First-principles data

1. Co₆NiPt in P6̄m2, #187: DFT (r2SCAN) max. atomic moment 2.00 Bohr magnetons, μ_0M_s 1.54 T, absolute spin polarisation at the Fermi level 40 %, energy gain of the FM state over the most stable alternative spin configuration 111 meV per magnetic atom
2. Ti₅Si₂O in C2/c, #15: DFT (r2SCAN) cell volume per atom 14.0 A^3/atom
3. La₂CoSb₃ in P2₁/m, #11: r2SCAN+rVV10 heat of formation -0.96 eV/atom
4. HfIrCu in Pnma, #62: a learned potential, on a structure that the potential relaxed and DFT didn't MLIP-relaxed volume (no DFT relaxation) 16.07 A^3/atom, MLIP formation energy (MLIP-relaxed structure, no DFT relaxation) -0.522 eV/atom, MLIP energy above competing phases (MLIP-relaxed structure, no DFT relaxation) 136 meV atom⁻¹
5. Al2B in P-6m2: DFT (r2SCAN) net magnetization 0.00 μ_B/atom
6. iron ditelluride in C2/m, #12, (201) face: r2SCAN+rVV10 specific surface energy 0.51 J/m²
7. Y₂BiNiO₆ in P2₁, #4: r2SCAN+U+rVV10 cell volume per atom 12.7 A^3/atom
8. NbMoMn4AlSn in P4/mmm, (100) surface: r2SCAN+rVV10 specific surface energy 1.91 J/m²
9. Ga₂TiS₄ in P3̄m1, #164, j: 0.1, double counting: fixed, bands: pbesol, kelvin: 600: PBEsol+DMFT at 600 K with J = 0.1 eV and a fixed double counting magnetic-ion contribution to the states at the poorer edge of the DMFT gap (0 if there is no gap or a wide band sets it) 0.00 %
10. Ca₅LaCo₆N₆ in P4̄m2, #115: DFT (r2SCAN) net magnetization 0.00 μ_B/atom
11. TaVWCrAgAl in P3m1, #156: DFT (r2SCAN) net magnetization 0.00 μ_B/atom
12. Sr₃Au₂O₄ in P2₁/c, #14: DFT (r2SCAN) density 7.26 g/cm³, energy relative to the most stable decomposition products 37 meV atom⁻¹, atomization energy per atom 4.69 eV/atom
13. LiCoF₄ in I4₁md, #109: r2SCAN+U maximal altermagnetic spin-splitting energy 0.27 eV, average altermagnetic spin splitting 0.061 eV, energy gain of the most stable altermagnetic configuration over the lowest non-altermagnetic one 6.1 meV per magnetic atom
14. NaTiSi2O6 in C2/c: hybrid DFT (HSE06) calculated lowest direct bandgap 2.81 eV
15. Ti₃Cr₂Mn₃C₃ in P4/mmm, #123: DFT-PBEsol density 6.41 g/cm³, energy relative to the most stable decomposition products 64 meV atom⁻¹, DOS at EF 0.61 per eV per atom
16. Ni₃Ga₂As in Pnma, #62: DFT-PBEsol rigidity modulus 53 GPa, Young modulus 143 GPa
17. FeAl₄ in Pmmn, #59, no spin: DFT (r2SCAN) heat of formation -0.14 eV/atom
18. La₂Mn₂Ge₂N in C2/m, #12: r2SCAN+DMFT at 600 K with a fixed double counting magnetic-ion contribution to the states at the poorer edge of the DMFT gap (0 if there is no gap or a wide band sets it) 0.00 %, DMFT average long-lived local moment per Mn atom 3.09 Bohr magnetons
19. Cu₃BeO₄ in P4₂/mmc, #131: hybrid DFT (HSE06) max. atomic moment 0.70 Bohr magnetons, μ_0M_s 0.00 T, energy gain of the FM state over the most stable alternative spin configuration -10 meV per magnetic atom
20. Co₂Ni₃In in Cm, #8: DFT (r2SCAN) heat of formation -0.05 eV/atom
21. Ni7Mn8O24 in P-3: hybrid DFT (HSE06) heat of formation -1.52 eV/atom
22. Li4Mn8Fe3GaO16 in P-4m2: r2SCAN+U heat of formation -1.98 eV/atom
23. V₂Mn₃Ge in Cmmm, #65: DFT (r2SCAN) cell volume per atom 13.9 A^3/atom
24. SiB₂O₅ in C222₁, #20: r2SCAN+rVV10 cell volume per atom 11.5 A^3/atom